First-principles data

Crystal; Case; Functional; Shortest C-Ni contact [Å]; Shortest C-Al contact [Å]; Bader-analysis charge state of the carbon solute (negative = electrons gained) [e]; Normal expansion relative to the clean grain boundary [Å]
interstitial C at the Σ3 (111)[1-10] symmetric tilt grain boundary in CsCl-type NiAl; 3.52 solute atoms per nm²; r²SCAN; 1.85; 2.03; -2.35; 0.13